Calculated properties

Hf3Se2, neutral V_{Hf} defect (8-fold site) in a sheet, 20-atom cell; WC (remark: doubtful); work function 4.1 eV
VMo4Ge3 (space group C2/c, no. 15), neutral v_{Mo} defect, 32-atom cell, from the pure elements; DFT (r2SCAN); formation energy 1.2 eV
ScPtSn(11-20) surface (space group P6_3mc, no. 186), 9.0 Å film; DFT (r2SCAN); surface energy 1.4 J/m²
CsScUSe5 (space group Cmcm, no. 63); DFT (PBEsol); density of states within about 0.4 eV of the Fermi level 0.779 states/eV per atom; spin polarisation near the Fermi level 94.83 %; largest spin moment on one atom 1.843 μB
SrBiO2Cl (space group P2_1/m, no. 11); DFT-LDA; mean electronic relative permittivity 3.783; long-wavelength refractive index (mean over directions) 1.945
Sn2As2Te5 (space group P-3m1, no. 164), P_{As} defect, 7.14% P; SCAN0 (remark: doubtful: the k-mesh, or the interpolation on it, may be too coarse); theoretical widest gap near the Fermi level 0.962 eV; theoretical gap between filled and empty levels 0.962 eV
ordered Sn0.0625Ge0.9375 (space group Amm2, no. 38), neutral V_{Ge} defect (site 1 of 11), 32-atom cell; hybrid DFT (HSE06); theoretical gap between filled and empty levels 0.000 eV
Os2B3(10-10) surface (space group P6_3/mmc, no. 194), 10.1 Å film; r²SCAN+SOC (remark: doubtful: it includes the strain energy of another functional's geometry); surface energy 2.6 J/m²